First-principles data

Q: What does r²SCAN+rVV10 give for the reaction O-Hf(NEtMe)3* + NH2 → O-Hf(NEtMe)2(NMeCHMe)* + NH3 (hydrogen abstraction by a radical; following O-H* + Hf(NEtMe)4 → O-Hf(NEtMe)3* + HNEtMe; the grafted Hf is bonded to one O and one OH of the surface) on low-cristobalite SiO<sub>2</sub>(101) with 4.9 single silanol groups per square nanometre (lateral cell area of 1.63 nm²) (remark: not checked against measurements; no saddle was found)?
A: The activation barrier relative to the start of the reaction pathway is 0.00 eV and the max(E<sub>j</sub> − E<sub>i</sub>) over all states i and later states j of the reaction path, including the desorbed state is 0.14 eV.